DFT results

all-amorphous Al2O3-on-In3GaZn2O8 stack, O atom (bonded to 1 H at 1.00 Å, 1 Al at 2.04 Å and 2 In at 2.16 to 2.48 Å; bonded to the added H; 0.7 Å into the amorphous In3GaZn2O8 from the interface) at an O vacancy with added 2 H (charge +3; spin moment 1 μB; 1.9 Å into the amorphous In3GaZn2O8 from the interface) in a stack by HSE06 ΔSCF (remark: atoms' shifts narrowly missed their lab check; one small model of the interface; the mean of any spin-split line; includes a wider rearrangement of the stack; the passivant doesn't stay bonded at the defect) -> core-level O 1s binding-energy shift (relative to the mean line inside the amorphous In3GaZn2O8 without the defect) 1.70 eV